Simulation summary

CoMn2Ge in P4/mmm, tetragonal was studied in rVV10, where its stiffness matrix element C12 equals 141.7 GPa, its stiffness matrix element C13 equals 136.0 GPa, its stiffness matrix element C33 equals 283.0 GPa, its stiffness matrix element C44 equals 118.0 GPa, its largest local magnetic moment (spin contribution) equals 2.239 μ_B and its magnetocrystalline anisotropy per atom (positive favours an easy axis over an easy plane) equals 0.072 meV/atom.